Calculated properties

| formula | space group | system | functional | remark | result |
|---|---|---|---|---|---|
| C12H8O14Sr2 | P-1, no. 2 | electron carriers | HSE06+SOC | The electrons are so heavy that they may hop rather than move in bands, which the calculation assumes | thermoelectric power (TEP) at 900 K with doping of 1e+18 per cubic centimetre -734 μV K⁻¹; thermoelectric power (TEP) at 900 K with doping of 1e+19 per cubic centimetre -535 μV K⁻¹; thermoelectric power (TEP) at 900 K with doping of 1e+20 per cubic centimetre -335 μV K⁻¹; thermoelectric power (TEP) at 900 K with doping of 1e+21 per cubic centimetre -121 μV K⁻¹ |
| Rb3ScCl6 | Fm-3m | electrons | r²SCAN+SOC | - | thermoelectric power (TEP) at 900 K with doping of 1e+18 per cubic centimetre -812 μV K⁻¹; thermoelectric power (TEP) at 900 K with doping of 1e+19 per cubic centimetre -614 μV K⁻¹; thermoelectric power (TEP) at 900 K with doping of 1e+20 per cubic centimetre -415 μV K⁻¹; thermoelectric power (TEP) at 900 K with doping of 1e+21 per cubic centimetre -214 μV K⁻¹ |
| zircon-type LuVO4 | I41/amd, no. 141 | electron carriers | r²SCAN+SOC | - | thermoelectric power (TEP) at 900 K with doping of 1e+18 per cubic centimetre -664 μV K⁻¹; thermoelectric power (TEP) at 900 K with doping of 1e+19 per cubic centimetre -466 μV K⁻¹; thermoelectric power (TEP) at 900 K with doping of 1e+20 per cubic centimetre -272 μV K⁻¹; thermoelectric power (TEP) at 900 K with doping of 1e+21 per cubic centimetre -106 μV K⁻¹ |
| AgAlSeS | I212121, no. 24 | p-type transport | r²SCAN+SOC | - | thermoelectric power (TEP) at 900 K with doping of 1e+18 per cubic centimetre 809 μV K⁻¹; thermoelectric power (TEP) at 900 K with doping of 1e+19 per cubic centimetre 610 μV K⁻¹; thermoelectric power (TEP) at 900 K with doping of 1e+20 per cubic centimetre 412 μV K⁻¹; thermoelectric power (TEP) at 900 K with doping of 1e+21 per cubic centimetre 218 μV K⁻¹ |
| Na2Cu4S3 | C2/m, no. 12 | electron carriers | r²SCAN+SOC | The undoped crystal's own electrons and holes change the coefficient by 10 μV/K or more up to 10¹⁸ per cm³ at 300 K, up to 10²⁰ at 600 K and up to 10²⁰ at 900 K, and the second set's often at heavier doping and lower temperature too. Those values, of which some even have their sign reversed, hang on the gap, and on giving electrons and holes the same relaxation time. r2SCAN usually makes a gap too narrow. HSE06 gives these bands a gap of 0.78 eV | thermoelectric power (TEP) at 900 K with doping of 1e+18 per cubic centimetre 54 μV K⁻¹; thermoelectric power (TEP) at 900 K with doping of 1e+19 per cubic centimetre 34 μV K⁻¹; thermoelectric power (TEP) at 900 K with doping of 1e+20 per cubic centimetre -110 μV K⁻¹; thermoelectric power (TEP) at 900 K with doping of 1e+21 per cubic centimetre -81 μV K⁻¹ |
| stannite Ag2CdGeSe4 | - | p-type transport | r²SCAN+SOC | The undoped crystal's own electrons and holes change the coefficient by 10 μV/K or more up to 10¹⁹ per cm³ at 600 K and up to 10²⁰ at 900 K, and the second set's often at heavier doping and lower temperature too. Those values, of which some even have their sign reversed, hang on the gap, and on giving electrons and holes the same relaxation time. r2SCAN usually makes a gap too narrow. HSE06 gives these bands a gap of 0.81 eV | thermoelectric power (TEP) at 900 K with doping of 1e+18 per cubic centimetre -114 μV K⁻¹; thermoelectric power (TEP) at 900 K with doping of 1e+19 per cubic centimetre 51 μV K⁻¹; thermoelectric power (TEP) at 900 K with doping of 1e+20 per cubic centimetre 321 μV K⁻¹; thermoelectric power (TEP) at 900 K with doping of 1e+21 per cubic centimetre 164 μV K⁻¹ |
| Na2Al(OH)4Cl | P4/nmm | electrons | HSE06+SOC | - | thermoelectric power (TEP) at 900 K with doping of 1e+18 per cubic centimetre -536 μV K⁻¹; thermoelectric power (TEP) at 900 K with doping of 1e+19 per cubic centimetre -340 μV K⁻¹; thermoelectric power (TEP) at 900 K with doping of 1e+20 per cubic centimetre -157 μV K⁻¹ |
| Sr3CaF8 | I4/mmm | holes | HSE06+SOC | - | thermoelectric power (TEP) at 900 K with doping of 1e+18 per cubic centimetre 956 μV K⁻¹; thermoelectric power (TEP) at 900 K with doping of 1e+19 per cubic centimetre 758 μV K⁻¹; thermoelectric power (TEP) at 900 K with doping of 1e+20 per cubic centimetre 560 μV K⁻¹; thermoelectric power (TEP) at 900 K with doping of 1e+21 per cubic centimetre 362 μV K⁻¹ |
| GeS | P21/m, no. 11 | p-type transport | r²SCAN+SOC | The undoped crystal's own electrons and holes change the coefficient by 10 μV/K or more up to 10¹⁹ per cm³ at 600 K and up to 10¹⁹ at 900 K, and the second set's often at heavier doping and lower temperature too. Those values hang on the gap, and on giving electrons and holes the same relaxation time. r2SCAN usually makes a gap too narrow. HSE06 gives these bands a gap of 0.47 eV | thermoelectric power (TEP) at 900 K with doping of 1e+18 per cubic centimetre 16 μV K⁻¹; thermoelectric power (TEP) at 900 K with doping of 1e+19 per cubic centimetre 161 μV K⁻¹; thermoelectric power (TEP) at 900 K with doping of 1e+20 per cubic centimetre 204 μV K⁻¹; thermoelectric power (TEP) at 900 K with doping of 1e+21 per cubic centimetre 132 μV K⁻¹ |
| Pb(OH)Cl | C2/m | holes | HSE06+SOC | - | thermoelectric power (TEP) at 900 K with doping of 1e+18 per cubic centimetre 707 μV K⁻¹; thermoelectric power (TEP) at 900 K with doping of 1e+19 per cubic centimetre 509 μV K⁻¹; thermoelectric power (TEP) at 900 K with doping of 1e+20 per cubic centimetre 312 μV K⁻¹; thermoelectric power (TEP) at 900 K with doping of 1e+21 per cubic centimetre 128 μV K⁻¹ |
| La3AlS6 | Cmc21, no. 36 | p-type transport | HSE06+SOC | - | thermoelectric power (TEP) at 900 K with doping of 1e+18 per cubic centimetre 696 μV K⁻¹; thermoelectric power (TEP) at 900 K with doping of 1e+19 per cubic centimetre 498 μV K⁻¹; thermoelectric power (TEP) at 900 K with doping of 1e+20 per cubic centimetre 301 μV K⁻¹; thermoelectric power (TEP) at 900 K with doping of 1e+21 per cubic centimetre 117 μV K⁻¹ |
| Sr5Bi2Te2S6 | P-3m1, no. 164 | electron carriers | r²SCAN+SOC | The undoped crystal's own electrons and holes change the coefficient by 10 μV/K or more up to 10¹⁸ per cm³ at 600 K and up to 10¹⁸ at 900 K, and the second set's often at heavier doping and lower temperature too. Those values hang on the gap, and on giving electrons and holes the same relaxation time. r2SCAN usually makes a gap too narrow. HSE06 gives these bands a gap of 0.61 eV | thermoelectric power (TEP) at 900 K with doping of 1e+18 per cubic centimetre -253 μV K⁻¹; thermoelectric power (TEP) at 900 K with doping of 1e+19 per cubic centimetre -226 μV K⁻¹; thermoelectric power (TEP) at 900 K with doping of 1e+20 per cubic centimetre -100 μV K⁻¹ |
| wurtzite InSb | - | p-type transport | HSE06+SOC | - | thermoelectric power (TEP) at 900 K with doping of 1e+18 per cubic centimetre -89 μV K⁻¹; thermoelectric power (TEP) at 900 K with doping of 1e+19 per cubic centimetre 184 μV K⁻¹; thermoelectric power (TEP) at 900 K with doping of 1e+20 per cubic centimetre 171 μV K⁻¹ |
| CaPdF4 | I4/mcm | holes | r²SCAN+SOC | The undoped crystal's own electrons and holes change the coefficient by 10 μV/K or more up to 10¹⁹ per cm³ at 900 K, and the second set's often at heavier doping and lower temperature too. Those values, of which some even have their sign reversed, hang on the gap, and on giving electrons and holes the same relaxation time. r2SCAN usually makes a gap too narrow. HSE06 gives these bands a gap of 3.42 eV; The holes are so heavy that they may hop rather than move in bands, which the calculation assumes | thermoelectric power (TEP) at 900 K with doping of 1e+18 per cubic centimetre -178 μV K⁻¹; thermoelectric power (TEP) at 900 K with doping of 1e+19 per cubic centimetre 636 μV K⁻¹; thermoelectric power (TEP) at 900 K with doping of 1e+20 per cubic centimetre 464 μV K⁻¹; thermoelectric power (TEP) at 900 K with doping of 1e+21 per cubic centimetre 263 μV K⁻¹ |
| Bi4TeS5 | C2/m, no. 12 | electron carriers | r²SCAN+SOC | The undoped crystal's own electrons and holes change the coefficient by 10 μV/K or more up to 10¹⁸ per cm³ at 300 K, up to 10¹⁹ at 600 K and up to 10²⁰ at 900 K, and the second set's often at heavier doping and lower temperature too. Those values hang on the gap, and on giving electrons and holes the same relaxation time. r2SCAN usually makes a gap too narrow. HSE06 gives these bands a gap of 0.33 eV | thermoelectric power (TEP) at 900 K with doping of 1e+18 per cubic centimetre -124 μV K⁻¹; thermoelectric power (TEP) at 900 K with doping of 1e+19 per cubic centimetre -138 μV K⁻¹; thermoelectric power (TEP) at 900 K with doping of 1e+20 per cubic centimetre -147 μV K⁻¹; thermoelectric power (TEP) at 900 K with doping of 1e+21 per cubic centimetre -67 μV K⁻¹ |
| InGa2Sb3 | Cc, no. 9 | electron carriers | HSE06+SOC | - | thermoelectric power (TEP) at 900 K with doping of 1e+18 per cubic centimetre -279 μV K⁻¹; thermoelectric power (TEP) at 900 K with doping of 1e+19 per cubic centimetre -233 μV K⁻¹; thermoelectric power (TEP) at 900 K with doping of 1e+20 per cubic centimetre -170 μV K⁻¹ |
| ScGaO3 | P63cm, no. 185 | p-type transport | HSE06+SOC | - | thermoelectric power (TEP) at 900 K with doping of 1e+18 per cubic centimetre 857 μV K⁻¹; thermoelectric power (TEP) at 900 K with doping of 1e+19 per cubic centimetre 659 μV K⁻¹; thermoelectric power (TEP) at 900 K with doping of 1e+20 per cubic centimetre 461 μV K⁻¹; thermoelectric power (TEP) at 900 K with doping of 1e+21 per cubic centimetre 262 μV K⁻¹ |
| titanite-type CaGe2O5 | C2/c, no. 15 | electron carriers | HSE06+SOC | - | thermoelectric power (TEP) at 900 K with doping of 1e+18 per cubic centimetre -504 μV K⁻¹; thermoelectric power (TEP) at 900 K with doping of 1e+19 per cubic centimetre -308 μV K⁻¹; thermoelectric power (TEP) at 900 K with doping of 1e+20 per cubic centimetre -132 μV K⁻¹ |
| Sr4BiAsO | I4mm, no. 107 | p-type transport | HSE06+SOC | - | thermoelectric power (TEP) at 900 K with doping of 1e+18 per cubic centimetre 561 μV K⁻¹; thermoelectric power (TEP) at 900 K with doping of 1e+19 per cubic centimetre 364 μV K⁻¹; thermoelectric power (TEP) at 900 K with doping of 1e+20 per cubic centimetre 177 μV K⁻¹; thermoelectric power (TEP) at 900 K with doping of 1e+21 per cubic centimetre 69 μV K⁻¹ |
| La5GaTe8 | I-4, no. 82 | p-type transport | HSE06+SOC | - | thermoelectric power (TEP) at 900 K with doping of 1e+18 per cubic centimetre 681 μV K⁻¹; thermoelectric power (TEP) at 900 K with doping of 1e+19 per cubic centimetre 484 μV K⁻¹; thermoelectric power (TEP) at 900 K with doping of 1e+20 per cubic centimetre 287 μV K⁻¹; thermoelectric power (TEP) at 900 K with doping of 1e+21 per cubic centimetre 95 μV K⁻¹ |
| C12H12CdCl2N2O2 | P-1 | electrons | HSE06+SOC | - | thermoelectric power (TEP) at 900 K with doping of 1e+18 per cubic centimetre -706 μV K⁻¹; thermoelectric power (TEP) at 900 K with doping of 1e+19 per cubic centimetre -507 μV K⁻¹; thermoelectric power (TEP) at 900 K with doping of 1e+20 per cubic centimetre -309 μV K⁻¹; thermoelectric power (TEP) at 900 K with doping of 1e+21 per cubic centimetre -107 μV K⁻¹ |
| C11H8Cl2N2OZn | C2/c, no. 15 | p-type transport | r²SCAN+SOC | - | thermoelectric power (TEP) at 900 K with doping of 1e+18 per cubic centimetre 720 μV K⁻¹; thermoelectric power (TEP) at 900 K with doping of 1e+19 per cubic centimetre 522 μV K⁻¹; thermoelectric power (TEP) at 900 K with doping of 1e+20 per cubic centimetre 323 μV K⁻¹; thermoelectric power (TEP) at 900 K with doping of 1e+21 per cubic centimetre 117 μV K⁻¹ |
| Mg6HfS8 | Fm-3m, no. 225 | electron carriers | HSE06+SOC | - | thermoelectric power (TEP) at 900 K with doping of 1e+18 per cubic centimetre -759 μV K⁻¹; thermoelectric power (TEP) at 900 K with doping of 1e+19 per cubic centimetre -561 μV K⁻¹; thermoelectric power (TEP) at 900 K with doping of 1e+20 per cubic centimetre -363 μV K⁻¹; thermoelectric power (TEP) at 900 K with doping of 1e+21 per cubic centimetre -168 μV K⁻¹ |
| double perovskite NaBa2IO6 | - | electron carriers | r²SCAN+SOC | - | thermoelectric power (TEP) at 900 K with doping of 1e+18 per cubic centimetre -555 μV K⁻¹; thermoelectric power (TEP) at 900 K with doping of 1e+19 per cubic centimetre -358 μV K⁻¹; thermoelectric power (TEP) at 900 K with doping of 1e+20 per cubic centimetre -174 μV K⁻¹ |
| ScInS2 | R3m, no. 160 | electron carriers | HSE06+SOC | - | thermoelectric power (TEP) at 900 K with doping of 1e+18 per cubic centimetre -428 μV K⁻¹; thermoelectric power (TEP) at 900 K with doping of 1e+19 per cubic centimetre -527 μV K⁻¹; thermoelectric power (TEP) at 900 K with doping of 1e+20 per cubic centimetre -338 μV K⁻¹; thermoelectric power (TEP) at 900 K with doping of 1e+21 per cubic centimetre -164 μV K⁻¹ |
| Y3CuSnS7 | P63, no. 173 | electron carriers | r²SCAN+SOC | - | thermoelectric power (TEP) at 900 K with doping of 1e+18 per cubic centimetre -687 μV K⁻¹; thermoelectric power (TEP) at 900 K with doping of 1e+19 per cubic centimetre -489 μV K⁻¹; thermoelectric power (TEP) at 900 K with doping of 1e+20 per cubic centimetre -292 μV K⁻¹; thermoelectric power (TEP) at 900 K with doping of 1e+21 per cubic centimetre -104 μV K⁻¹ |
| cubic Rb2SnI6 | - | electron carriers | HSE06+SOC | - | thermoelectric power (TEP) at 900 K with doping of 1e+18 per cubic centimetre -252 μV K⁻¹; thermoelectric power (TEP) at 900 K with doping of 1e+19 per cubic centimetre -265 μV K⁻¹; thermoelectric power (TEP) at 900 K with doping of 1e+20 per cubic centimetre -114 μV K⁻¹ |
| Ga2Se5 | I4/m, no. 87 | p-type transport | r²SCAN+SOC | - | thermoelectric power (TEP) at 900 K with doping of 1e+18 per cubic centimetre 770 μV K⁻¹; thermoelectric power (TEP) at 900 K with doping of 1e+19 per cubic centimetre 572 μV K⁻¹; thermoelectric power (TEP) at 900 K with doping of 1e+20 per cubic centimetre 374 μV K⁻¹; thermoelectric power (TEP) at 900 K with doping of 1e+21 per cubic centimetre 176 μV K⁻¹ |
| BaMg2Ge2 | I4/mmm, no. 139 | electron carriers | HSE06+SOC | - | thermoelectric power (TEP) at 900 K with doping of 1e+18 per cubic centimetre -15 μV K⁻¹; thermoelectric power (TEP) at 900 K with doping of 1e+19 per cubic centimetre -15 μV K⁻¹; thermoelectric power (TEP) at 900 K with doping of 1e+20 per cubic centimetre -21 μV K⁻¹; thermoelectric power (TEP) at 900 K with doping of 1e+21 per cubic centimetre -68 μV K⁻¹ |
| YAg(CO3)2 | C2/c, no. 15 | electron carriers | HSE06+SOC | - | thermoelectric power (TEP) at 900 K with doping of 1e+18 per cubic centimetre -612 μV K⁻¹; thermoelectric power (TEP) at 900 K with doping of 1e+19 per cubic centimetre -414 μV K⁻¹; thermoelectric power (TEP) at 900 K with doping of 1e+20 per cubic centimetre -223 μV K⁻¹; thermoelectric power (TEP) at 900 K with doping of 1e+21 per cubic centimetre -72 μV K⁻¹ |
| As2Te3O11 | P-1 | electrons | r²SCAN+SOC | - | thermoelectric power (TEP) at 900 K with doping of 1e+18 per cubic centimetre -685 μV K⁻¹; thermoelectric power (TEP) at 900 K with doping of 1e+19 per cubic centimetre -487 μV K⁻¹; thermoelectric power (TEP) at 900 K with doping of 1e+20 per cubic centimetre -291 μV K⁻¹; thermoelectric power (TEP) at 900 K with doping of 1e+21 per cubic centimetre -123 μV K⁻¹ |
| KSbP2S6 | P21, no. 4 | p-type transport | HSE06+SOC | - | thermoelectric power (TEP) at 900 K with doping of 1e+18 per cubic centimetre 779 μV K⁻¹; thermoelectric power (TEP) at 900 K with doping of 1e+19 per cubic centimetre 581 μV K⁻¹; thermoelectric power (TEP) at 900 K with doping of 1e+20 per cubic centimetre 384 μV K⁻¹; thermoelectric power (TEP) at 900 K with doping of 1e+21 per cubic centimetre 195 μV K⁻¹ |